First-principles data

With r²SCAN, we obtain for CaMg4Ag2 in P42/mnm a V_zz(Ca) of 0.61 ×10²¹ V/m², an asymmetry parameter η of the Ca EFG tensor of 0.22, an unsigned quadrupole coupling constant (QCC) of Ca of 0.597 MHz, a highest zero-field quadrupole resonance frequency of the Ca nuclei of 0.127 MHz, a V_zz(Mg) of 0.99 ×10²¹ V/m² and an asymmetry parameter η of the Mg EFG tensor of 0.23. Calculations on La2Ag3Au2 in C2/m with r²SCAN yield an electron occupation of the 5d subshell per gold atom of 9.6 and an E_F-referenced center of mass of the occupied Au 5d partial DOS of -4.92 eV. With r2SCAN+rVV10, we obtain for C12H18NiO4 in P-1 an elastic tensor component C24 of -1.7 GPa, an elastic tensor component C25 of 2.9 GPa, an elastic tensor component C26 of -6.2 GPa, an elastic tensor component C34 of 1.5 GPa, an elastic tensor component C35 of 7.9 GPa and an elastic tensor component C36 of 3.3 GPa. With r2SCAN+SOC, we obtain for K2PbF4 in Pbam a SOC-corrected r2SCAN band gap of 3.90 eV. With r²SCAN, we obtain for LaNi4Zn in P-6m2 a real part of the dielectric function at 633 nm of -5.9 and an imaginary part of the dielectric constant at a wavelength of 633 nm of 22. Calculations on LaGd3S6 in P21/m with HSE06 yield a calculated bandgap energy of 1.88 eV. With r²SCAN, we obtain for Na3B6O10Br in Pnma a bulk modulus of 46 GPa. With HSE06, we obtain for K2ThMo3O12 in C2/c a calculated smallest direct gap of 5.06 eV, a calculated SOC-corrected band gap of 5.04 eV and a calculated spin-orbit-corrected direct band-gap energy of 5.06 eV. Calculations on ordered NaBr0.2Cl0.8 in R-3m with r2SCAN+SOC yield a SOC-corrected r2SCAN band gap of 4.88 eV. With r²SCAN, we obtain for Au2Zn2Al in Pmmn an elastic shear modulus of 16.6 GPa, a Young modulus of 47.3 GPa, a Poisson coefficient of 0.43, a calculated density of 10.6 g/cm3, an incompressibility K of 106 GPa and an A^U of 1.7. With r²SCAN, we obtain for GdYO2Se in P3m1 a hole effective mass m_h* in the (001) plane of 0.60 m_0 and a c-axis hole effective mass of 4.7 m_0. Calculations on Mg5Sn6 in C2/m with r²SCAN yield a distance between the nearest magnesium and tin atoms of 2.99 Å. With r2SCAN+rVV10, we obtain for RbAcSn2Br8 in P-1 a volume of 38.0 Å³/atom. Calculations on ordered Hg0.25Cd0.75S in Pmn21 with r2SCAN+rVV10 yield an elastic shear modulus of 15.1 GPa, a Young modulus of 42.0 GPa, a Poisson coefficient of 0.39, a calculated density of 5.49 g/cm3, an incompressibility K of 62.5 GPa and an A^U of 0.23. With r²SCAN, we obtain for Ca2InRuO6 in P21/c an average Bader volume of Ca of 11.5 Å^3, an average Bader volume of In of 11.2 Å^3, an average Bader volume of Ru of 9.7 Å^3 and an average Bader volume of O of 12.9 Å^3. Calculations on Y3Mn2Ge7 in Cmmm with r²SCAN yield a DOS at the Fermi level of 0.43 per eV per atom. With r²SCAN, we obtain for cesium cyanate (CsOCN) in Ima2 an electron occupation of the 2p subshell per nitrogen atom of 3.9 and a centroid of the occupied N 2p PDOS (E_VBM = 0) of -1.42 eV. Calculations on La2FeRhSi2 in P-4m2 with r²SCAN yield a resistivity–mean free path product along the worst axis of 36.3 ×10⁻¹⁶ Ω m². With r²SCAN, we obtain for YCoIn4Ga in P4/mmm a free-carrier plasma energy without interband screening of 4.53 eV, a minimum Drude plasma frequency over polarization directions of 3.59 eV, a lowest bulk plasmon energy of 12.83 eV, a fraction of incident sunlight absorbed by an opaque specimen of 38 %, a luminous transmittance of a 10 nm thick film of 13 % and a hyperbolic spectral bandwidth Δ(ħω) of 0.00 eV. With HSE06, we obtain for LaCeHgO2 in I4mm a calculated bandgap energy of 0.00 eV. With r2SCAN+rVV10, we obtain for AgVICl6 in P1 an electron effective mass m_n* (density of states) of 5.6 m_0, a N_c at 300 K of 3.3e+20 per cm³, an energy difference from the first conduction band to the next with the same spin of 0.29 eV, an energy of the opposite-spin conduction band minimum above the CBM of 0.73 eV, a hole effective mass of 4.1 m_0 and a density of states effective mass of holes of 3.4 m_0. With r²SCAN, we obtain for MoPt2Si3 in Pmc21 a mean net atomic charge of Mo from Bader analysis of 0.36 e, a mean net atomic charge of Pt from Bader analysis of -1.25 e and a mean net atomic charge of Si from Bader analysis of 0.71 e. Calculations on TiSbSe4 in C2/m with r2SCAN+rVV10 yield a hyperbolic spectral bandwidth Δ(ħω) of 0.20 eV and a mean imaginary dielectric constant ε₂ due to interband transitions at wavelengths of 800 to 2500 nm of 9.8. Calculations on TiAuZn2 in F-43m with r²SCAN yield an elastic shear modulus of 25.5 GPa, a Young modulus of 72.0 GPa, a Poisson coefficient of 0.41, a calculated density of 10.2 g/cm3, an incompressibility K of 136 GPa and an A^U of 21.